Computed values

[r2SCAN] substitutional H on an O site in amorphous indium scandium oxide (In/Sc = 5/1), -1 charge state, H coordinated to two In (1.97, 2.21 Å) and one Sc (2.37 Å), nearest O 2.63 Å from H (remark: a learned potential made the glass; this method's wavenumbers just missed their lab check): frequency of the highest harmonic H mode = 1132 cm⁻¹, QTAIM charge of H = -0.57 e
[r2SCAN] H at an interstitial site in amorphous In-Sn-Zn oxide (In:Sn:Zn = 1:1:1 at. ratio), -1 charge state, H coordinated to two Zn (1.64, 1.89 Å) and one In (2.42 Å), nearest O 2.65 Å from H (remark: a learned potential made the glass; this method's wavenumbers just missed their lab check): frequency of the highest harmonic H mode = 1458 cm⁻¹, QTAIM charge of H = -0.46 e